DFT results

| compound | system | theory | E_def of the sheet [eV] |
|---|---|---|---|
| single Ag atom on unsupported pristine trigonal-prismatic (1H) monolayer MoS2 at 4% equibiaxial tensile strain | at the transition state for passing through | r2SCAN+rVV10 | 5.20 |
| W adatom on freestanding h-BN monolayer with a B vacancy, biaxially stretched by 2% | at the transition state for passing through | r2SCAN+rVV10 | 0.94 |
| Pb single atom on defective free-standing 1H-WS2 monolayer with a four-atom vacancy (1 W + 3 neighbouring S) cut from the upper side | at the transition state for passing through | r2SCAN+rVV10 | 2.77 |
| Cr single atom on defective free-standing 1H-WSe2 monolayer with a four-atom vacancy (1 W + 3 neighbouring Se) cut from the upper side | at the transition state for passing through | r2SCAN+rVV10 | 1.48 |